Calculated properties

Within r2SCAN, a neutral missing tellurium atom (site 1 of 8) in MgCd5Hg2Te8 [Pm] (32-atom cell, μi = μi(pure element)) is found to have a formation energy of 0.4 eV. Within HSE06, barium-site potassium in BaPtGaSn2 [I4mm] (1/5 substitution) is found to have a substitution energy of 2.0 eV. A (001) slab of Pd3CuZn [Cmcm] (4.0-Å-thick slab) was studied in r²SCAN+SOC, where its calculated electronic band gap equals 0.0 eV. Within r²SCAN+D3(BJ), a sheet of Pb2CdI6 [P-31m] (thickness of 2 layers) is found to have a cleavage energy of 0.2 J/m^2. Within r2SCAN, neutral antisite scandium on the ruthenium sublattice in K2ScRuO6 [Fm-3m] (40-atom supercell) is found to have a mean radial displacement of the defect's first coordination shell (positive outward) of 0.147 Å and a maximum displacement of a host atom from its unrelaxed position of 0.147 Å. Neutral antisite niobium on the cobalt sublattice in L21 NbCo2Al (32-atom supercell) was studied in PBEsol, where its mean radial displacement of the defect's first coordination shell (positive outward) equals 0.063 Å and its maximum displacement of a host atom from its unrelaxed position equals 0.070 Å. FrRb2TaTe4 [I-42m] was studied in PBEsol (remark: without LO-TO splitting), where its highest optical phonon frequency at Γ equals 210 cm^-1. Within OFR2, NbMo2 [P-3m1] is found to have a N(E) within ~0.2 eV of EF of 0.580 states/eV per atom.